Compound, Symmetry, Case, Theory, Remark, Result, experimental value
Y8PtGe3Te4, R-3m, "substitutional lanthanum impurity at the yttrium site (La_{Y}) (next to 3 Ge and 3 Te), sublattice concentration 1/16", PBEsol, -, substitution energy E_sub 0.11 eV, -
germanium diselenide, I-42d, "substitutional cadmium impurity at the germanium site (Cd_{Ge}), sublattice concentration 1/16", HSE06, -, computed width of the largest electronic gap close to EF 2.184 eV, undoped GeSe2 (amorphous): optical gap = 2.2 eV (optical absorption)
(11-20)-oriented CaAg2S2 surface, P-3m1, 4.1 Å thick film, HISS, -, electron affinity 2.97 eV, -
(010)-oriented In2Al3PAs4 surface, Cm, 4.1 Å thick film, TM, -, electron affinity 3.57 eV, -
(100)-oriented strontium zinc tungstate surface, I4/m, 11.1 Å thick film, LDA, doubtful: it includes the strain energy of another functional's geometry, specific surface energy 1.57 J/m², -
Nb3Al2C, P4_132, -, HSE06, -, computed HOMO-LUMO energy gap ΔEHL 0.000 eV, -
Na3CrH6, R-3, "Zn substituting for Cr, 1 in 7", DD-RSH-CAM, -, computed width of the largest electronic gap close to EF 2.619 eV; computed HOMO-LUMO energy gap ΔEHL 2.182 eV; cell spin magnetic moment 19 Bohr magnetons; largest atomic spin magnetic moment 3.150 Bohr magnetons, -
(110)-oriented Fe5Pt4Pd surface, P2/m, 9.2 Å thick film, PBEsol, -, computed band gap Eg 0.00 eV, -
BeHg2PbS4, P-42m, -, SCAN, -, enthalpy of formation -0.41 eV/atom, -
Mo2SSe2Te, P-6m2, "neutral sulfur monovacancy (V_{S}), calculated in a cell of 36 atoms", r2SCAN, "doubtful: the moment doesn't fit the electron count, so bands are partly filled on this k-mesh", cell spin magnetic moment 2.125 Bohr magnetons; largest atomic spin magnetic moment 0.492 Bohr magnetons, -
Cu2Al3, #164, "Bi-for-Al substitution (11-fold site), 1 in 18", HSE06, -, substitution energy E_sub 1.76 eV, -
andalusite (Al2SiO5), -, "substitutional cadmium impurity at the aluminum site (Cd_{Al}) (5-fold site), sublattice concentration 1/8", r2SCAN+rVV10, -, substitution energy E_sub 8.23 eV, -